Computed values

diamond-cubic Ge (Fd-3m), interstitial O next to interstitial O, at the measured lattice, charge 0, Cs symmetry, atom: one of the defect's two O, with 2 Ge as neighbours
functional: r²SCAN
ωE (stiffest axis, all other atoms clamped): 753 cm-1
Einstein wavenumber along the intermediate principal axis (all other atoms fixed): 448 cm-1
ν̃_E (softest axis, all other atoms fixed): 156 cm-1